Calculations on Ba3 Cr2 O9 Sb1 in Ama2 with r²SCAN+U yield an average electron effective mass of 7.30 m₀.

Calculations on Na3PuBr7 in Cm with r²SCAN+rVV10 yield an average electron effective mass of 11.00 m₀.

Calculations on Cs2KUBr6 in Fm-3m with r²SCAN+U yield an average electron effective mass of 0.44 m₀.

With r²SCAN+rVV10, we obtain for In2 Li1 Na1 Te4 in I-4 an average electron effective mass of 0.27 m₀.

Calculations on Ba1 Ge1 Mg1 Se4 in P21/m with r²SCAN+rVV10 yield an average electron effective mass of 0.70 m₀.

Calculations on elpasolite Cs2NaErCl6 with r²SCAN+rVV10 yield an average electron effective mass of 1.50 m₀.

Calculations on Co2 F6 Rb1 in C2/m with r²SCAN+U yield an average electron effective mass of 10.00 m₀.

Calculations on Li1 N1 O3 in R-3c with r2SCAN meta-GGA yield an average electron effective mass of 4.30 m₀.

With r²SCAN+rVV10, we obtain for C6H14ClNO in P21 an average electron effective mass of 1.20 m₀.

Calculations on Cs2PdI6 in I4/mmm with r²SCAN+rVV10 yield an average electron effective mass of 0.19 m₀.

With r²SCAN+rVV10, we obtain for Rb3OI in P63/mmc an average electron effective mass of 0.35 m₀.

With r²SCAN+rVV10, we obtain for Br6 Pb1 Rb2 Tl2 in C2/m an average electron effective mass of 0.52 m₀.

With r²SCAN+U+rVV10, we obtain for CsTlMoCl6 in P312 an average electron effective mass of 5.50 m₀.

With r2SCAN meta-GGA, we obtain for BaZnAsF in P4/nmm an average electron effective mass of 0.24 m₀.

Calculations on Mg(NH3)2I2 in C2/m with r²SCAN+rVV10 yield an average electron effective mass of 0.32 m₀.

With r²SCAN+rVV10, we obtain for Ag2 Ba1 Hf1 S4 in I222 an average electron effective mass of 0.78 m₀.

With r²SCAN+rVV10, we obtain for C14H10ClN3O4 in P-1 an average electron effective mass of 26.00 m₀.

With r²SCAN+rVV10, we obtain for Ba3 Ca1 S4 in Cmmm an average electron effective mass of 0.48 m₀.

Calculations on CrHPO3·2H2O in P212121 with r²SCAN+U yield an average electron effective mass of 7.30 m₀.

With r²SCAN+U, we obtain for Hf1 Mo1 O6 Pa1 in P-31c an average electron effective mass of 24.00 m₀.

With r²SCAN+rVV10, we obtain for Se4 Th1 Tl4 in C2/m an average electron effective mass of 0.82 m₀.

With r2SCAN meta-GGA, we obtain for Cr2 In2 S6 Ti1 in C2/m an average electron effective mass of 2.70 m₀.

Calculations on Al1 Cs2 Ga1 Se4 in C2 with r²SCAN+rVV10 yield an average electron effective mass of 0.63 m₀.

With r2SCAN meta-GGA, we obtain for RaSr5O6 in C2/m an average electron effective mass of 0.53 m₀.